Within r²SCAN, LiMgAsO4 [Pnma] is found to have a constant-volume specific heat capacity at 298 K of 0.741 J g⁻¹ K⁻¹.
Ge2 O7 Sr2 Zn1 [P-42_1m] was studied in r²SCAN, where its constant-volume specific heat capacity at 298 K equals 0.464 J g⁻¹ K⁻¹.
Within r²SCAN, Cu1 O5 Ti2 [C2/c] is found to have a constant-volume specific heat capacity at 298 K of 0.629 J g⁻¹ K⁻¹.
Within r²SCAN, La4 N2 S3 [Pnnm] is found to have a constant-volume specific heat capacity at 298 K of 0.297 J g⁻¹ K⁻¹.
RbY2CuS4 [Cmcm] was studied in r²SCAN, where its constant-volume specific heat capacity at 298 K equals 0.408 J g⁻¹ K⁻¹.
Within r²SCAN, monoclinic NaSbS2 [C2/c] is found to have a constant-volume specific heat capacity at 298 K of 0.448 J g⁻¹ K⁻¹.
Within r2SCAN+U, Co1 O6 Rh1 Sr3 [C2/c] is found to have a constant-volume specific heat capacity at 298 K of 0.438 J g⁻¹ K⁻¹.
Within r2SCAN+rVV10, As2 Ba1 Sr2 [P-3m1] is found to have a constant-volume specific heat capacity at 298 K of 0.263 J g⁻¹ K⁻¹.
Within r²SCAN, SrAu2O4 [I41/a] is found to have a constant-volume specific heat capacity at 298 K of 0.252 J g⁻¹ K⁻¹.
Within r²SCAN, reidite-type HfSiO4 is found to have a constant-volume specific heat capacity at 298 K of 0.362 J g⁻¹ K⁻¹.
Within r2SCAN+rVV10, Cl5 In2 Pr1 [Pnma] is found to have a constant-volume specific heat capacity at 298 K of 0.352 J g⁻¹ K⁻¹.
Within r²SCAN, rutile-type PdF2 [P42/mnm] is found to have a constant-volume specific heat capacity at 298 K of 0.456 J g⁻¹ K⁻¹.
SrFe3(P2O7)2 [P21/c] was studied in r2SCAN+U, where its constant-volume specific heat capacity at 298 K equals 0.604 J g⁻¹ K⁻¹.
β-B2O3 [Cmc2_1] was studied in r²SCAN, where its constant-volume specific heat capacity at 298 K equals 0.797 J g⁻¹ K⁻¹.
Within r2SCAN+rVV10, Ag2CdSnSeS3 [Cm] is found to have a constant-volume specific heat capacity at 298 K of 0.300 J g⁻¹ K⁻¹.
In2Se2S [C2/m] was studied in r2SCAN+rVV10, where its constant-volume specific heat capacity at 298 K equals 0.282 J g⁻¹ K⁻¹.
Within r²SCAN, La2 O1 S2 [Cmc2_1] is found to have a constant-volume specific heat capacity at 298 K of 0.319 J g⁻¹ K⁻¹.
Within r²SCAN, Ag2 Ge1 Mg1 S4 [I-4] is found to have a constant-volume specific heat capacity at 298 K of 0.409 J g⁻¹ K⁻¹.
La2 O4 Si1 Te1 [Pbcm] was studied in r²SCAN, where its constant-volume specific heat capacity at 298 K equals 0.311 J g⁻¹ K⁻¹.
Within r2SCAN+U, Ba1 Mn1 O8 Se2 [R-3] is found to have a constant-volume specific heat capacity at 298 K of 0.469 J g⁻¹ K⁻¹.
spinel MgCr2O4 was studied in r2SCAN+U, where its constant-volume specific heat capacity at 298 K equals 0.641 J g⁻¹ K⁻¹.
Within r²SCAN, Bi(SO4)F [C2/m] is found to have a constant-volume specific heat capacity at 298 K of 0.381 J g⁻¹ K⁻¹.
Within r2SCAN+rVV10, As3 Bi1 Se6 [P2_1/m] is found to have a constant-volume specific heat capacity at 298 K of 0.265 J g⁻¹ K⁻¹.
Within r²SCAN, colquiriite LiCaAlF6 is found to have a constant-volume specific heat capacity at 298 K of 0.950 J g⁻¹ K⁻¹.
K1 Li1 S1 [P4/nmm] was studied in r²SCAN, where its constant-volume specific heat capacity at 298 K equals 0.866 J g⁻¹ K⁻¹.
Mn2 O6 Pd1 [P-31m] was studied in r2SCAN+U+rVV10, where its constant-volume specific heat capacity at 298 K equals 0.496 J g⁻¹ K⁻¹.
Within r²SCAN, Ga1 O3 Si1 [P-31m] is found to have a constant-volume specific heat capacity at 298 K of 0.545 J g⁻¹ K⁻¹.
As1 Nd1 O1 Zn1 [P4/nmm] was studied in r²SCAN, where its constant-volume specific heat capacity at 298 K equals 0.299 J g⁻¹ K⁻¹.
Al1 Ca1 F1 O4 Sr2 [Fmmm] was studied in r²SCAN, where its constant-volume specific heat capacity at 298 K equals 0.558 J g⁻¹ K⁻¹.
Within r2SCAN+rVV10, ordered Cs0.75Rb0.25Cl [Cmmm] is found to have a constant-volume specific heat capacity at 298 K of 0.313 J g⁻¹ K⁻¹.
Within r2SCAN+rVV10, As1 Ca1 Mg1 P1 Sr1 [Cmc2_1] is found to have a constant-volume specific heat capacity at 298 K of 0.449 J g⁻¹ K⁻¹.
Within r2SCAN+rVV10, ordered Mg0.5Cd0.5Te [Pmc2_1] is found to have a constant-volume specific heat capacity at 298 K of 0.244 J g⁻¹ K⁻¹.